compound; symmetry; case; theory; E(compound) − E(competing-phase mixture) in DFT-LDA [meV atom⁻¹]
Al₂Ta₃; Cmmm, No. 65; compare: mixture; LDA against the same mixture relaxed again; 35
CdLuTl₅Zr; P4/mmm, No. 123; compare: mixture; LDA against the same mixture relaxed again; 14
MgNaSr; P3m1, No. 156; compare: mixture; LDA against the same mixture; 25
Li₃N₆O₁₀Y₁₃; P4/mmm, No. 123; compare: mixture; LDA against the same mixture relaxed again; 19
ordered Mg₂W₁.₅Mo₁.₅O₈; P3m1, No. 156; compare: mixture; LDA against the same mixture relaxed again; -16
Al₆Mg₅O₁₄; C2/m, No. 12; compare: mixture; LDA against the same mixture relaxed again; 50